Calculations on Mg3N2 in Ia-3 with r2SCAN yield a 1D u_rms(Mg) at 0 K of 0.049 angstrom and a 1D u_rms(N) at 0 K of 0.053 angstrom.